First-principles data

TaNbO5 (space group Pm), Ta_i^{0}, 28-atom simulation cell, with respect to the elemental phases
functional: LDA
remark: doubtful: it includes the strain energy of another functional's geometry
E_f: 1.1 eV

NiCu2Al3 (space group P2/m), V_Al^{0} (site 4 of 4), 24-atom simulation cell, with respect to the elemental phases
functional: r2SCAN
remark: doubtful: it includes the strain energy of another functional's geometry
E_f: 1.6 eV

cubic double perovskite strontium aluminum tantalate, V_Sr^{0}, 40-atom simulation cell, with respect to the elemental phases
functional: SevenNet-l3i5 (machine-learned potential)
E_f: 8.0 eV

HfMoC (space group P3m1), V_Hf^{0}, 27-atom simulation cell, with respect to the elemental phases
functional: LDA
remark: doubtful: it includes the strain energy of another functional's geometry
E_f: 5.2 eV

TaV4Cr (space group F-43m), Cr_V^{0}, 24-atom simulation cell, with respect to the elemental phases
functional: PET-OMat-S (machine-learned potential)
E_f: -0.1 eV

CdZn5S6 (space group P3m1), V_Zn^{0} (site 3 of 5), 48-atom simulation cell, with respect to the elemental phases
functional: PET-OMat-S+D3(BJ) (machine-learned potential)
E_f: 3.8 eV

CaCoAuAl9 (space group P-6m2), Co_Al^{0} (10-fold site), 24-atom simulation cell, with respect to the elemental phases
functional: PBEsol
E_f: -0.6 eV

W3MoSe7Te (space group Cm), V_Se^{0} (site 5 of 7), 24-atom simulation cell, with respect to the elemental phases
functional: PET-OMat-S (machine-learned potential)
remark: doubtful: it includes the strain energy of another functional's geometry
E_f: 3.3 eV

silica (space group P6322), V_O^{0} (site 2 of 2), supercell size: 36 atoms, chemical potential limit: Si-rich
functional: PBE+D3(BJ)
remark: doubtful: it includes the strain energy of another functional's geometry
E_f: 1.2 eV

PtPdSi2 (space group P21/m), V_Pd^{0}, 32-atom simulation cell, with respect to the elemental phases
functional: PET-OMat-S (machine-learned potential)
E_f: 1.7 eV

GeBi3SbTe7 (space group P3m1), V_Te^{0} (site 7 of 7), 36-atom simulation cell, with respect to the elemental phases
functional: r2SCAN
remark: doubtful: it includes the strain energy of another functional's geometry
E_f: 1.8 eV

TlVC2 (space group R3m), neutral C vacancy (3-fold site), 28-atom cell, from the pure elements
functional: PBE
E_f: 0.6 eV

rhombohedral LaAlO3 (space group R-3c), neutral La-on-Al antisite, 40-atom cell, from the pure elements
functional: PBEsol
remark: doubtful
E_f: 5.4 eV

diamond cubic silicon, H_i^{0}, 32-atom simulation cell, with respect to the elemental phases
functional: PBEsol
E_f: 1.4 eV

Ga3P2As (space group P1), V_P^{0} (site 3 of 4), 24-atom simulation cell, with respect to the elemental phases
functional: PBEsol
E_f: 3.2 eV

kesterite-type copper zinc silicon selenide, Zn_Si^{0}, 32-atom simulation cell, with respect to the elemental phases
functional: PET-OMAD-S (machine-learned potential)
E_f: 0.3 eV